TiN [Fm-3m], free-standing 0.96 nm diameter [100] nanowire, 32 atoms per repeat, as Ti16N16, 300 K, current along the wire | RPBE on rescaled r2SCAN geometries (remark: not checked against measurements; its moments gain little, and may vanish with more k-points) | ballistic conductance (Fermi level shifted by -0.2 eV): 8.90 G₀ | ballistic conductance (Fermi level shifted by -0.1 eV): 9.78 G₀ | ballistic conductance (Fermi level shifted by +0.1 eV): 10.6 G₀ | ballistic conductance (Fermi level shifted by +0.2 eV): 10.4 G₀
H/Al₃Ta(110) (Al-terminated surface), hydrogen coverage of 1.4 nm⁻², most stable position | rev-vdW-DF2 (remark: this method missed its lab check on pure metals) | adsorption energy (H taken from gaseous ½ H2, negative if exothermic): 0.04 eV
the reactant complex of the gas-phase reaction MoF6 + Si(NH2)(OSiH3)3 → Mo(NH2)F5 + SiF(OSiH3)3, singlet; second reactant: a molecular model of an amino group on oxide; surface modeled: silicon oxynitride | PBE0-D3(BJ)//ωB97X-D3(BJ) (remark: not checked against measurements) | enthalpy at 298 K relative to the separated reactants: -41.4 kJ/mol
the reaction RuCp2* + H* → Ru(Cp)* + CpH* on Ru(0001) precovered with 7.5 H per nm², 1.59 nm² cell | RPBE//rev-vdW-DF2 (remark: the path may rise further; only an estimate, as no saddle converged) | activation barrier from the separately adsorbed reactants: 2.19 eV
methylated amorphous SiO2 (a model of SiOCH), with 2.8 Si-CH3 and 1.4 OH per nm², reaction [C4H9O3P]H* + RuCp2 → [C4H9O3P]Ru(C5H5)* + CpH (RuCp2 = bis(cyclopentadienyl)ruthenium) at a full inhibitor layer of butylphosphonic acid (bound by BuPO3H2 + OH* → PC4H10O3* + H2O; 0.7 per nm²), 1.45 nm² cell, gas at 10 Pa | transition-state theory on ωB97M-V//r2SCAN+rVV10 (remark: not checked against measurements; one patch of a glass that a learned potential made; the slab may have a lower form; with estimated vibrations) | log10 of the net rate per site in s⁻¹, ignoring competing reactions (150 °C): -21.9 | log10 of the net rate per site in s⁻¹, ignoring competing reactions (250 °C): -17.8 | log10 of the net rate per site in s⁻¹, ignoring competing reactions (350 °C): -15.0
gaseous HfF4(OH2), name: aquatetrafluorohafnium | binary-encounter-Bethe (BEB) theory on Hartree-Fock orbitals with an ωB97M-V threshold (remark: not checked against measurements; its ionization threshold is unsure; Hartree-Fock's electronic state may differ from DFT's) | total electron-impact ionization cross section at 15 eV: 0.0409 Å² | total electron-impact ionization cross section at 20 eV: 0.868 Å² | total electron-impact ionization cross section at 30 eV: 3.62 Å² | total electron-impact ionization cross section at 50 eV: 6.68 Å² | total electron-impact ionization cross section at 70 eV: 8.13 Å² | total electron-impact ionization cross section at 100 eV: 8.89 Å²
CH3C(O)NCH adsorbed on Cu(111) | rev-vdW-DF2 | C-O bond length within the adsorbate: 1.25 Å
RuCp2 adsorbed on amorphous Si2N2O with 1.7 NH2, 3.4 OH and 3.4 NH per nm², intact molecule, surface coverage 0.85 nm^-2 | RPBE-D3//r2SCAN+rVV10 (remark: not checked against measurements; one small patch, and a learned potential made the glass; the surface is metastable, as it has a lower form) | adsorption energy (negative if bound): -0.77 eV
Ru substituting for one Ti atom 2.8 Å beneath the Si/Ti-terminated (131) surface of C54 TiSi₂, axes chosen so that a < b < c | rev-vdW-DF2 (remark: this method missed its lab check on pure metals) | substitution energy (Ru taken from solid Ru, Ti returned to solid Ti): 0.57 eV | segregation energy (from the like site 4.6 Å deep, negative if this site is favored): 0.19 eV
clean Rh(111), surface Rh atom (bonded to H and 9 Rh; level with the adsorbate-free surface's top heavy atom; one of 4 alike) beside reacted H2 (split into 2 × H (on Rh)), adsorbed at a surface density of 1.01 × 10¹⁴ per cm² | r2SCAN+rVV10 (remark: other products may be lower) | bond length Rh-H: 1.84 Å | shortest bond length Rh-Rh: 2.64 Å | longest bond length Rh-Rh: 2.75 Å
short-circuited thin-film capacitor of (001)-oriented P4mm KNbO₃ contacted by the VO₂ planes of two SrVO₃(001) electrodes, 17 cation planes thick, ending in KO, cubic perovskite SrVO3 strained to fit the film, abrupt single-domain model, at the interface that the polarization points away from | r2SCAN+rVV10 (remark: not checked against measurements) | areal density of contacts from the film's O to the electrode's V: 6.3 per nm² | shortest length of contacts from the film's O to the electrode's V: 1.73 Å | mean length of contacts from the film's O to the electrode's V: 1.73 Å | areal density of contacts from the film's K to the electrode's O: 25.4 per nm² | shortest length of contacts from the film's K to the electrode's O: 2.80 Å | mean length of contacts from the film's K to the electrode's O: 2.80 Å
hydroxylated monoclinic ZrO₂(1̄11) with 4.5 bridging OH nm⁻², H2O adsorbed on a full inhibitor layer of (dimethylamino)trimethylsilane (bound by SiMe3(NMe2) + H* → SiC3H9* + C2H7N; 3.0 per nm²), supercell area of 1.33 nm² | r2SCAN+rVV10 | change in the cell's dipole moment on adsorption (positive if its positive end points outward): 0.08 e Å | zero-point correction to the adsorption energy: 0.11 eV | harmonic entropy of adsorption (250 °C, 1 bar): -155 J/(mol K)
2H-MoS₂ [P6₃/mmc], interstitial H (Hᵢ), 2H polytype, at the measured lattice, charge 0, Cs symmetry, local vibrational mode: the highest of 3, mainly a stretch of S-H | r2SCAN | isotope shift of the harmonic wavenumber (D in place of the defect's H): -592.7 cm-1 | harmonic H/D wavenumber ratio (D in place of the defect's H): 1.396 | isotope shift of the harmonic wavenumber (³⁴S in place of ³²S at an S 1.40 Å from the defect's H): -1.5 cm-1
CH₂CHCHCH₂/Ir(211), A = 1.09 nm² | optB88-vdW//rev-vdW-DF2 (remark: a forced packing, past saturation) | mean adsorption energy per adsorbate (negative if bound) (4.6 per nm²): -1.48 eV | mean adsorption energy per adsorbate (negative if bound) (5.5 per nm²): -0.77 eV
anatase TiO2 with 1 In for Ti and 1 Ta for Ti in 8 formula units, lowest arrangement found, stress-free, space group P-42m, the ideal anatase cell's axes a ≤ b, single domain at 0 K and fixed strain | r2SCAN+rVV10 with PBEsol's Born charges and ε∞ (remark: this method missed its lab check; a very soft mode makes the permittivity uncertain along one axis; functionals disagree over twofold along one direction; functionals disagree on whether it's polar; its symmetry isn't settled) | lowest principal static permittivity: 20.6 | middle principal static permittivity: 206 | highest principal static permittivity: 206
bare rutile-phase TiO₂(110) slab, top Ti atom (originally bonded to 5 O) carrying 4 HCOO (the surface has 4 H on its O atoms), cell area 1.15 nm² | r2SCAN+rVV10 (remark: a state may be metastable; sensitive to the slab's thickness) | Bader charge of the Ti atom: 2.34 e | total Bader charge of the ligands: -2.63 e | outward displacement of the Ti atom: 3.09 Å | length of the Ti atom's shortest bond to the surface: 1.74 Å | number of the Ti atom's remaining bonds to the surface: 1
gas-phase dissociation Sn(OMe)3 → Sn(OMe)2 + OCH3 | B2GP-PLYP-D3(BJ)//ωB97X-D3(BJ) (remark: not checked against measurements) | bond dissociation energy at 0 K: 1.14 eV
PdSi [Pnma], antisite Pd on the Si sublattice (Pd_Si) | r2SCAN | relaxation volume (192-site supercell): 2.0 Å³ | distance from the defect atom to the nearest Si atom: 2.43 Å | displacement of the Pd defect atom from the center of its site: 0.16 Å | Bader charge of the Pd defect atom: -0.41 e
gas-phase ion-pair formation e⁻ + Nb(vinyl)Cl4 → NbCl4⁻ + C2H3⁺ + e⁻ | ωB97M-V//ωB97X-D3(BJ) (remark: not checked against measurements; far from the other functionals) | thermochemical threshold energy at 0 K: 7.66 eV
gaseous CoMe, name: methylcobalt | ωB97M-V//ωB97X-D3(BJ) | ground-state spin multiplicity: 3
NiSi(010) (clean surface, Pnma indexing, b = shortest axis), surface Ni atom (bonded to 4 Si, and to O of the adsorbate; 0.1 Å above the adsorbate-free surface's top heavy atom) beside intact adsorbed HCOOH, adsorbed at a surface density of 0.89 × 10¹⁴ per cm² | PBEsol ΔSCF on r2SCAN+rVV10 geometries (remark: its lab check passed, but had no case like this; the thin slab distorts; the surface is metastable, as it has a lower form; its calibration, in a metal, may not carry over) | core-level Ni 2p3/2 binding energy (from the Fermi level, calibrated to one measured line): 852.72 eV
gas-phase dissociative ionization e⁻ + GaH(NMe2) → GaH⁺ + NMe2 + 2 e⁻ | PBE0-D3(BJ)//ωB97X-D3(BJ) (remark: not checked against measurements) | thermochemical threshold energy at 0 K: 9.98 eV
gas-phase dissociation InF3(py)⁺ (in loosely held pieces) → InF2(py)⁺ + F, py: pyridine | ωB97M-V//ωB97X-D3(BJ) (remark: not checked against measurements) | dissociation energy at 0 K: 1.27 eV
ZrSi₂ [Cmcm], Zr-rich by 0.2 at.% | PBEsol + transition-state theory with r2SCAN vibrations (remark: the same calculation in r2SCAN missed its lab check on diffusion in compounds; a lower path may exist) | Arrhenius activation energy at 300 °C of the net-transport (not tracer) diffusivity of whole formula units (along b): 2.44 eV | log10 of the net-transport (not tracer) diffusivity of whole formula units in cm²/s at 100 °C (along b): -37.3 | log10 of the net-transport (not tracer) diffusivity of whole formula units in cm²/s at 300 °C (along b): -25.6 | log10 of the net-transport (not tracer) diffusivity of whole formula units in cm²/s at 400 °C (along b): -22.5